Computed values

Q: What does r2SCAN meta-GGA give for ordered Mg₀.₅Zn₀.₅O (space group Pna2₁, orthorhombic) (temperature: 300)?
A: The lattice thermal conductivity in its best direction at 300 K by the Boltzmann equation in r2SCAN is 28.62 W/(m K), the mean lattice thermal conductivity with one isotope of each element at 300 K by the Boltzmann equation in r2SCAN is 27.11 W/(m K), the share of the heat-carrying phonons' scattering that is by four-phonon collisions at 300 K by the Boltzmann equation in r2SCAN is 5.4 %, the free path beyond which half of the heat is carried at 300 K by the Boltzmann equation in r2SCAN is 161.6 nm, the lattice thermal conductivity along a at 300 K by the Boltzmann equation in r2SCAN is 24.30 W/(m K) and the lattice thermal conductivity along b at 300 K by the Boltzmann equation in r2SCAN is 24.06 W/(m K).

Q: What does r2SCAN meta-GGA give for Mg₅Sn₃(CN₂)₂N₆ (space group R-3m, rhombohedral) (temperature: 300)?
A: The lattice thermal conductivity in its best direction at 300 K by the Boltzmann equation in r2SCAN is 13.54 W/(m K), the mean lattice thermal conductivity with one isotope of each element at 300 K by the Boltzmann equation in r2SCAN is 11.33 W/(m K), the share of the heat-carrying phonons' scattering that is by four-phonon collisions at 300 K by the Boltzmann equation in r2SCAN is 8.1 %, the free path beyond which half of the heat is carried at 300 K by the Boltzmann equation in r2SCAN is 20.6 nm, the lattice thermal conductivity along a at 300 K by the Boltzmann equation in r2SCAN is 13.54 W/(m K) and the lattice thermal conductivity along b at 300 K by the Boltzmann equation in r2SCAN is 13.54 W/(m K).